Computed values

Formula & Space group & Case & Theory & Remark & Result \\
\hline
Au4Ag5InSn2 & #156 & Ga_{Sn} (site 1 of 2), 1 in every 8 substituted & WC & doubtful: it includes the strain energy of another functional's geometry & substitutional energy -0.42 eV \\
Hf2TaMoSi2 & #31 & - & optB86b-vdW & - & DOS within ~0.4 eV of E_F 0.304 states/eV per atom \\
Ni2CuSb & Fm-3m & neutral Cu-on-Ni antisite, 32-atom cell & r2SCAN+rVV10 & - & DOS within ~0.4 eV of E_F 0.454 states/eV per atom \\
LaHfNbN3 & #11 & neutral V_{La}, 24-site supercell, all Δμ = 0 relative to the elemental phases & r2SCAN meta-GGA & - & defect formation energy 4.06 eV \\